Computed values

r²SCAN+rVV10 gives NdHf₃S₆ (space group No. 141) a calculated density of 6.56 g/cc and an electronic density of states at the Fermi level N(EF) of 0.308 per eV per atom.
derived from displacements and Berry phases for the dielectric response (r²SCAN+U) predicts that ScVO3 (space group Pnma) has an average frequency of the IR-active modes of 237 cm^-1.
hybrid DFT (HSE06) gives CaScAsF₂ (space group No. 156) a calculated smallest valence-to-conduction band separation at the same k-point of 2.59 eV and a calculated band gap with SOC of 2.11 eV.
r²SCAN+rVV10 gives Na5Sn2Bi (space group P4/mmm) a lowest principal plasma energy of 4.00 eV, an ωp,mid/ωp,max (principal values) of 1, a total solar absorptance of a smooth, flat surface of 38 %, a visible light transmission (VLT) at 10 nm film thickness of 47 %, a plasmonic figure of merit −ε′/ε″ at 1550 nm of 1.84 and an optical reflectivity at a wavelength of 1550 nm of 74 %.
DFT (r2SCAN) gives LiBa₃Nb₂O₅(BO₃)₂F (space group No. 44) (remark: without LO-TO splitting) a highest optical phonon frequency at Γ of 1364 cm^-1.
Meep, on r²SCAN gives B2 IrAl a dense L/S contrast of the mask of 100 % and a mask's best-focus shift between two pitches of 12.8 nm.
hybrid DFT (HSE06) gives Cs3NdSb2O6 (space group P-3m1) (remark: 4f levels left out) a calculated smallest valence-to-conduction band separation at the same k-point of 3.95 eV and a calculated band gap with SOC of 3.89 eV.
DFT (r2SCAN) predicts that AgFe₂Se₃ (space group No. 62) has a largest atomic magnetic moment of 3.33 μB, a magnetisation μ0M of 0.00 T and a lowest energy among non-FM spin configurations, referenced to FM of -365 meV per magnetic atom.
a fit to the RPA's screening (on r²SCAN's bands) gives MgAl2GeN4 (space group I-42m) a screening wave vector of 1.39 Å⁻¹.
HSE06 with spin-orbit coupling where it matters, at 300 K gives AZTS (space group No. 121) a HSE06 electron DOS mass of 0.19 m0.
r²SCAN+rVV10 predicts that LiTaCoIn (space group No. 216) has a formation energy per atom of -0.08 eV/atom.
DFT (r2SCAN) predicts that the HoAu(101) surface (space group No. 63) has an E_vac − EF of 3.43 eV.